PBEsol+DMFT run on Cr3PdN (Pm-3m), O substituting for N, 25% O (remark: not the ground state) finished: maximum dynamically screened moment of a d shell in the paramagnetic state = 1.298 μB, largest instantaneous d-shell magnetic moment = 2.432 μB
HSE run on RbVP2S7 (C2) finished: unit-cell edge length a = 8.608 angstrom, lattice constant b = 9.758 angstrom, c lattice constant = 6.806 angstrom